Compound  Space group  Case  Functional  Surface formation energy [J/m2]  experimental value
beta-cristobalite silicon dioxide(110)  I$\bar{4}$2d  5.3 Å thick layer  DFT (PBEsol)  1.21  SiO2 (amorphous): mean surface energy = 0.26 J/m² (siloxane (Si-O-Si) surface)
LaSbTe(100)  P4/nmm  6.5 Å thick layer  DFT (PBEsol)  1.00  -